First-principles data

Q: What does LDA give for a neutral As-site vacancy (site 2 of 2) in Y₈As₄PSe₃ [R-3m, no. 166] (supercell of 32 atoms)?
A: The density of states within about 0.4 eV of the Fermi level is 0.340 states/eV per atom.

Task: estimate the SCAN result for V2Cr3 [I4/mmm].
Answer: density of states within about 0.4 eV of the Fermi level 0.740 states/eV per atom

Task: estimate the AM05 result for a neutral Ni-site vacancy in NiVSrAs₂ [I-4m2, no. 119] (supercell of 25 atoms).
Answer: density of states within about 0.4 eV of the Fermi level 0.549 states/eV per atom, spin polarisation near the Fermi level 46.71 %, net spin moment of the cell 4.991 μB and largest spin moment on one atom 1.281 μB

Q: What does MS-PBEl give for Au incorporated on the Fe sublattice in PtRh₆Fe [P4/mmm, no. 123] (1 of 4 replaced)?
A: The density of states within about 0.4 eV of the Fermi level is 1.218 states/eV per atom, the spin polarisation near the Fermi level is 2.34 %, the net spin moment of the cell is 3.536 μB and the largest spin moment on one atom is 3.182 μB.

Task: estimate the PBEsol result for CoMn₃ [I4/mmm, no. 139] (remark: doubtful).
Answer: density of states within about 0.4 eV of the Fermi level 1.099 states/eV per atom, spin polarisation near the Fermi level 12.57 % and largest spin moment on one atom 1.711 μB

Task: estimate the LDA result for Cu₃AgSr₂P₄ [P-4m2, no. 115].
Answer: density of states within about 0.4 eV of the Fermi level 0.343 states/eV per atom

Task: estimate the HSE06 result for CaNiGa4 [Pmma].
Answer: density of states within about 0.4 eV of the Fermi level 0.267 states/eV per atom

Task: estimate the r²SCAN-L result for In2GaBSb4 [Pmm2].
Answer: density of states within about 0.4 eV of the Fermi level 0.071 states/eV per atom

Task: estimate the HSE06 result for a neutral vanadium-site vacancy in V₂TiSi₆ [C222, no. 21] (supercell of 36 atoms).
Answer: density of states within about 0.4 eV of the Fermi level 0.275 states/eV per atom

Task: estimate the r²SCAN+D3(BJ)-ATM result for a neutral O interstitial in Heusler ZrAu2In [Fm-3m] (32-atom cell).
Answer: density of states within about 0.4 eV of the Fermi level 0.353 states/eV per atom

Q: What does HSE06 give for Sc6As4TeS [C2/m]?
A: The density of states within about 0.4 eV of the Fermi level is 0.274 states/eV per atom, the shear modulus (Hill average) is 61.46 GPa, the Young's modulus (Hill average) is 150.1 GPa, the highest zone-centre vibration of the computed cell is 310.4 cm⁻¹, the energy of mixing from Sc3As2S and Sc3As2Te in the Immm structure is 5.781 meV/atom and the Poisson's ratio (Hill average) is 0.221.

Q: What does r2SCAN give for Zn incorporated on the In sublattice in InLa₃Ge [Fmmm, no. 69] (1 of 6 replaced)?
A: The density of states within about 0.4 eV of the Fermi level is 0.783 states/eV per atom.